Q: What does r2SCAN ΔSCF on r2SCAN+rVV10 geometries give for a C atom (in a molecule with no bond to the surface; bonded to H, O and C) of intact adsorbed benzaldehyde on SiO2(101) (α-cristobalite, OSiMe3: 2.4 nm⁻², OH: 2.4 nm⁻²) (coverage 0.61 per nm²) (remark: not checked against measurements; one of several forms of this termination; at best metastable, as a reacted form is lower)?
A: The initial-state part of the C 1s shift (relative to C bonded to H, O and C in gaseous benzaldehyde) is 0.42 eV.